According to r2SCAN, Sc3FeSn3 (C2/m, No. 12) has a calculated bandgap of 0.00 eV.
According to r2SCAN, Ag3Ga (Pmmn, No. 59) has a CIELAB lightness of 85, an a* coordinate in CIELAB color space of 8, a CIELAB yellow-blue coordinate b* of 4 and a CIELAB chroma of 9.
According to r2SCAN, Hf4Fe2AsP (Pm) has a minimum Fe–P interatomic distance of 2.34 Å, a minimum Fe–As interatomic distance of 2.41 Å and a minimum Hf–Fe interatomic distance of 2.62 Å.
At the r2SCAN level, Tl2(BF4)F4 (C222, No. 21) shows a mean atomic volume of 14.9 Å³/atom.
At the r2SCAN level, Y2CoRh (Amm2, No. 38) shows a resistivity × MFP, worst axis of 54.9 ×10⁻¹⁶ Ω m².
At the r2SCAN level, ScTiRu2 (P4/mmm, No. 123) shows a Sc-site Vzz of 0.70 ×10²¹ V/m², an electric field gradient asymmetry η at the scandium nucleus of 0.00, a magnitude of the Sc quadrupole coupling constant of 3.73 MHz, a highest ν_NQR(Sc) of 0.799 MHz, a Ti-site Vzz of -0.67 ×10²¹ V/m² and an electric field gradient asymmetry η at the titanium nucleus of 0.00.
According to HSE06, Sr2ZnBi2 (Cmc2_1, No. 36) has a calculated bandgap of 0.44 eV.
At the r²SCAN+rVV10 level, Ag3PtBr8 (C222, No. 21) shows a DOS at the Fermi level (SOC included) of 0.41 per eV per atom.